First-principles data

S/Ru(0001) with 7.9 S atoms nm⁻² adsorbed on the originally clean surface, surface area of 0.76 nm² per cell; r2SCAN+rVV10; q_Ru from Bader analysis before modification, averaged over surface Ru that will bond to 1 added S -0.06 e; final-state mean Bader charge of surface ruthenium bonded to 1 added S 0.15 e; avg. Ru-Ru back bond length, surface before modification, intact bonds, surface Ru with 1 added S 2.656 Å; average backbond length to Ru after the modification for surface Ru bound to 1 of the added S (intact backbonds only) 2.659 Å
H/Ni(111) with 14.4 H atoms nm⁻² adsorbed on the originally clean surface, surface area of 0.62 nm² per cell; r2SCAN+rVV10; q_Ni from Bader analysis before modification, averaged over surface Ni that will bond to 2 added H -0.04 e; final-state mean Bader charge of surface nickel bonded to 2 added H 0.15 e; avg. Ni-Ni back bond length, surface before modification, intact bonds, surface Ni with 2 added H 2.445 Å; average backbond length to Ni after the modification for surface Ni bound to 2 of the added H (intact backbonds only) 2.448 Å
initially bare amorphous InGaZnO4, after adsorbing 1.7 HBr per nm², 1.16 nm² cell; r2SCAN+rVV10 (remark: a rebuilt layer, which a real surface needn't reach; one patch of a glass that a learned potential made); q_O from Bader analysis before modification, averaged over surface O that will bond to 1 added H -1.20 e; final-state mean Bader charge of surface oxygen bonded to 1 added H -1.23 e; mean length of the intact back bonds to Ga, In before the modification (surface O bonded to 1 H of the added atoms) 1.864 Å; mean length of the intact back bonds to Ga, In after the modification (surface O bonded to 1 H of the added atoms) 1.930 Å
α-cristobalite SiO2(101) with 4.9 single silanols per nm², after adsorbing 2.5 HF per nm², 1.63 nm² cell; r2SCAN+rVV10; q_Si from Bader analysis before modification, averaged over surface Si that will bond to 1 added F 3.35 e; final-state mean Bader charge of surface silicon bonded to 1 added F 3.37 e; initial mean bond distance to back-bonded O neighbors, intact bonds, for surface Si that takes up 1 added F 1.619 Å; mean bond distance from surface Si carrying 1 added F to its back-bonded O neighbors, intact bonds, after modification 1.606 Å
GaN(0001) with 75% of the surface Ga atoms terminated by OH and 25% by H2O, after adsorption of 7.6 HF/nm², surface area of 1.05 nm² per cell; r2SCAN+rVV10 (remark: a rebuilt layer, which a real surface needn't reach; the polar slab has an unscreened field; the starting surface has a lower form); q_N from Bader analysis before modification, averaged over surface N that will bond to 1 added H -1.66 e; final-state mean Bader charge of surface nitrogen bonded to 1 added H -1.50 e; initial mean bond distance to back-bonded Ga neighbors, intact bonds, for surface N that takes up 1 added H 1.943 Å; mean bond distance from surface N carrying 1 added H to its back-bonded Ga neighbors, intact bonds, after modification 1.955 Å
initially bare Si0.5Ge0.5(100), with buckled dimers (p(2×2)), after adsorbing 13.1 Br per nm², surface area of 1.23 nm² per cell; r2SCAN+rVV10 (remark: a rebuilt layer, which a real surface needn't reach; one random arrangement of the alloy); mean Bader charge of lifted surface Ge bonded to 1 Br from the added atoms, before modification -0.03 e; average Bader charge after modification on lifted surface Ge bonded to 1 added Br 0.34 e; average pre-modification Ge–Si bond distance over the unbroken backbonds of lifted surface Ge coordinated to 1 added Br 2.443 Å; mean intact Ge–Si back-bond length after modification for a raised surface Ge atom bound to 1 added Br 2.421 Å
initially bare (100)-oriented MgO after a surface uptake of 2.8 × 10¹⁴ HF/cm², surface area of 1.41 nm² per cell; r2SCAN+rVV10 (remark: a rebuilt layer, which a real surface needn't reach); mean Bader charge of lifted surface O bonded to 1 H from the added atoms, before modification -1.74 e; average Bader charge after modification on lifted surface O bonded to 1 added H -1.42 e; average pre-modification O–Mg bond distance over the unbroken backbonds of lifted surface O coordinated to 1 added H 2.098 Å; mean intact O–Mg back-bond length after modification for a raised surface O atom bound to 1 added H 1.970 Å
Br/Pt(111) with 3.7 Br atoms nm⁻² adsorbed on the originally clean surface, surface area of 0.80 nm² per cell; r2SCAN+rVV10 (remark: r2SCAN+rVV10's magnetism here may be an artefact); q_Pt from Bader analysis before modification, averaged over surface Pt that will bond to 1 added Br -0.05 e; final-state mean Bader charge of surface platinum bonded to 1 added Br 0.03 e; avg. Pt-Pt back bond length, surface before modification, intact bonds, surface Pt with 1 added Br 2.782 Å; average backbond length to Pt after the modification for surface Pt bound to 1 of the added Br (intact backbonds only) 2.788 Å
F/Al(111) with 7.3 F atoms nm⁻² adsorbed on the originally clean surface, surface area of 0.83 nm² per cell; r2SCAN+rVV10 (remark: a rebuilt layer, which a real surface needn't reach); q_Al from Bader analysis before modification, averaged over surface Al that will bond to 1 added F 0.01 e; final-state mean Bader charge of surface aluminum bonded to 1 added F 0.42 e; avg. Al-Al back bond length, surface before modification, intact bonds, surface Al with 1 added F 2.836 Å; average backbond length to Al after the modification for surface Al bound to 1 of the added F (intact backbonds only) 2.838 Å
aminated (001) surface of monoclinic HfO2, bearing bridging NH2 and OH at 3.8 and 3.8 nm⁻², respectively, after adsorbing 5.7 HF per nm², surface area of 1.05 nm² per cell; r2SCAN+rVV10 (remark: a rebuilt layer, which a real surface needn't reach; the starting surface has a lower form); q_O from Bader analysis before modification, averaged over surface O that will bond to 1 added H -1.29 e; final-state mean Bader charge of surface oxygen bonded to 1 added H -1.31 e; initial mean bond distance to back-bonded Hf neighbors, intact bonds, for surface O that takes up 1 added H 1.999 Å; mean bond distance from surface O carrying 1 added H to its back-bonded Hf neighbors, intact bonds, after modification 2.118 Å
hydroxylated monoclinic ZrO2(-111) with a bridging OH coverage of 4.5 per nm², in which 1.5 OH per nm² have been replaced by Cl, surface area of 1.33 nm² per cell; r2SCAN+rVV10; q_Zr from Bader analysis before modification, averaged over surface Zr that will bond to 1 added Cl 2.67 e; final-state mean Bader charge of surface zirconium bonded to 1 added Cl 2.64 e; initial mean bond distance to back-bonded O neighbors, intact bonds, for surface Zr that takes up 1 added Cl 2.177 Å; mean bond distance from surface Zr carrying 1 added Cl to its back-bonded O neighbors, intact bonds, after modification 2.165 Å
F/InP(110) with 10.9 F atoms nm⁻² adsorbed on the originally clean surface, surface area of 1.47 nm² per cell; r2SCAN+rVV10 (remark: a rebuilt layer, which a real surface needn't reach); mean Bader charge of lifted surface P bonded to 6 F from the added atoms, before modification -0.82 e; average Bader charge after modification on lifted surface P bonded to 6 added F 4.02 e
initially bare (10-10) surface of wurtzite ZnO after O→S exchange of 6.0 per nm², surface area of 1.34 nm² per cell; r2SCAN+rVV10; q_Zn from Bader analysis before modification, averaged over surface Zn that will bond to 1 added S 1.28 e; final-state mean Bader charge of surface zinc bonded to 1 added S 1.18 e; initial mean bond distance to back-bonded O neighbors, intact bonds, for surface Zn that takes up 1 added S 1.957 Å; mean bond distance from surface Zn carrying 1 added S to its back-bonded O neighbors, intact bonds, after modification 1.964 Å
F/Cu(111) with 4.6 F atoms nm⁻² adsorbed on the originally clean surface, surface area of 0.66 nm² per cell; r2SCAN+rVV10; q_Cu from Bader analysis before modification, averaged over surface Cu that will bond to 1 added F -0.03 e; final-state mean Bader charge of surface copper bonded to 1 added F 0.20 e; avg. Cu-Cu back bond length, surface before modification, intact bonds, surface Cu with 1 added F 2.513 Å; average backbond length to Cu after the modification for surface Cu bound to 1 of the added F (intact backbonds only) 2.519 Å
otherwise bare Y2O3(111) slab in the bixbyite structure carrying 3.1 adsorbed HCl per nm², surface area of 1.94 nm² per cell; r2SCAN+rVV10 (remark: a rebuilt layer, which a real surface needn't reach); q_Y from Bader analysis before modification, averaged over surface Y that will bond to 1 added Cl 2.19 e; final-state mean Bader charge of surface yttrium bonded to 1 added Cl 2.22 e; initial mean bond distance to back-bonded O neighbors, intact bonds, for surface Y that takes up 1 added Cl 2.259 Å; mean bond distance from surface Y carrying 1 added Cl to its back-bonded O neighbors, intact bonds, after modification 2.307 Å
initially bare amorphous Al2O3, after adsorbing 14.4 HF per nm², 1.11 nm² cell; r2SCAN+rVV10 (remark: a rebuilt layer, which a real surface needn't reach; one patch of a glass that a learned potential made; the slab may be too thin); mean Bader charge of lifted surface O bonded to 2 H from the added atoms, before modification -1.71 e; average Bader charge after modification on lifted surface O bonded to 2 added H -1.29 e; average pre-modification O–Al bond distance over the unbroken backbonds of lifted surface O coordinated to 2 added H 1.703 Å; mean intact O–Al back-bond length after modification for a raised surface O atom bound to 2 added H 1.948 Å
Cl/NiAl(110) with 17.3 Cl atoms nm⁻² adsorbed on the originally clean surface, surface area of 0.92 nm² per cell; r2SCAN+rVV10 (remark: a rebuilt layer, which a real surface needn't reach); mean Bader charge of lifted surface Al bonded to 4 Cl from the added atoms, before modification 1.51 e; average Bader charge after modification on lifted surface Al bonded to 4 added Cl 2.46 e
Si(110), with one H on each top Si atom, after replacing 9.6 H per nm² by F, 1.25 nm² cell; r2SCAN+rVV10; q_Si from Bader analysis before modification, averaged over surface Si that will bond to 1 added F 0.67 e; final-state mean Bader charge of surface silicon bonded to 1 added F 0.89 e; avg. Si-Si back bond length, surface before modification, intact bonds, surface Si with 1 added F 2.346 Å; average backbond length to Si after the modification for surface Si bound to 1 of the added F (intact backbonds only) 2.350 Å
initially unpassivated, dimerized germanium (100) in the buckled p(2×2) structure, after taking up 6.3 HBr per nm² by adsorption, surface area of 1.28 nm² per cell; r2SCAN+rVV10 (remark: a rebuilt layer, which a real surface needn't reach); q_Ge from Bader analysis before modification, averaged over surface Ge that will bond to 1 added H -0.06 e; final-state mean Bader charge of surface germanium bonded to 1 added H 0.32 e; avg. Ge-Ge back bond length, surface before modification, intact bonds, surface Ge with 1 added H 2.501 Å; average backbond length to Ge after the modification for surface Ge bound to 1 of the added H (intact backbonds only) 2.439 Å
hydroxylated β-Ga2O3(010), with 5.8 terminal OH and 5.8 bridging OH per nm², after adsorbing 5.8 HCl per nm², 1.37 nm² cell; r2SCAN+rVV10 (remark: a rebuilt layer, which a real surface needn't reach); mean Bader charge of lifted surface Ga bonded to 2 Cl from the added atoms, before modification 1.94 e; average Bader charge after modification on lifted surface Ga bonded to 2 added Cl 1.81 e
initially clean NiSi(010) (Pnma setting, b the shortest axis) after adsorption of 3.5 I/nm², surface area of 1.13 nm² per cell; r2SCAN+rVV10 (remark: a rebuilt layer, which a real surface needn't reach; the starting surface has a lower form); q_Ni from Bader analysis before modification, averaged over surface Ni that will bond to 1 added I -0.41 e; final-state mean Bader charge of surface nickel bonded to 1 added I -0.33 e; initial mean bond distance to back-bonded Si neighbors, intact bonds, for surface Ni that takes up 1 added I 2.285 Å; mean bond distance from surface Ni carrying 1 added I to its back-bonded Si neighbors, intact bonds, after modification 2.293 Å
a rearranged form of amorphous Si3N4 with NH2 and NH, after adsorbing 5.2 HF per nm², 1.16 nm² cell; r2SCAN+rVV10 (remark: a rebuilt layer, which a real surface needn't reach; one patch of a glass that a learned potential made); q_Si from Bader analysis before modification, averaged over surface Si that will bond to 1 added F 3.21 e; final-state mean Bader charge of surface silicon bonded to 1 added F 3.25 e; initial mean bond distance to back-bonded N neighbors, intact bonds, for surface Si that takes up 1 added F 1.721 Å; mean bond distance from surface Si carrying 1 added F to its back-bonded N neighbors, intact bonds, after modification 1.722 Å
initially bare CoSi2(111), ending in a Si-Co-Si trilayer, after adsorbing 12.8 H per nm², surface area of 1.10 nm² per cell; r2SCAN+rVV10; q_Si from Bader analysis before modification, averaged over surface Si that will bond to 1 added H 0.41 e; final-state mean Bader charge of surface silicon bonded to 1 added H 1.09 e; initial mean bond distance to back-bonded Co neighbors, intact bonds, for surface Si that takes up 1 added H 2.264 Å; mean bond distance from surface Si carrying 1 added H to its back-bonded Co neighbors, intact bonds, after modification 2.309 Å
HCl-covered hydroxylated anatase TiO2(001) (terminal OH density 4.7 nm⁻², HCl coverage 1.6 nm⁻²), surface area of 1.28 nm² per cell; r2SCAN+rVV10; q_Ti from Bader analysis before modification, averaged over surface Ti that will bond to 1 added Cl 2.31 e; final-state mean Bader charge of surface titanium bonded to 1 added Cl 2.32 e; initial mean bond distance to back-bonded O neighbors, intact bonds, for surface Ti that takes up 1 added Cl 1.906 Å; mean bond distance from surface Ti carrying 1 added Cl to its back-bonded O neighbors, intact bonds, after modification 1.984 Å
AlN(0001) having three Al–NH2 and one Al–NH3 per four top-layer Al atoms, with 3.0 Al–NH2 per nm² then converted to Al–Cl, surface area of 1.00 nm² per cell; r2SCAN+rVV10 (remark: the polar slab has an unscreened field); q_Al from Bader analysis before modification, averaged over surface Al that will bond to 1 added Cl 2.50 e; final-state mean Bader charge of surface aluminum bonded to 1 added Cl 2.49 e; initial mean bond distance to back-bonded N neighbors, intact bonds, for surface Al that takes up 1 added Cl 1.899 Å; mean bond distance from surface Al carrying 1 added Cl to its back-bonded N neighbors, intact bonds, after modification 1.879 Å
HF-adsorbed hydroxylated hexagonal La2O3(0001) (6.7 HF nm⁻², rearranged OH termination), surface area of 1.20 nm² per cell; r2SCAN+rVV10 (remark: a rebuilt layer, which a real surface needn't reach); q_La from Bader analysis before modification, averaged over surface La that will bond to 1 added F 2.11 e; final-state mean Bader charge of surface lanthanum bonded to 1 added F 2.18 e; initial mean bond distance to back-bonded O neighbors, intact bonds, for surface La that takes up 1 added F 2.459 Å; mean bond distance from surface La carrying 1 added F to its back-bonded O neighbors, intact bonds, after modification 2.552 Å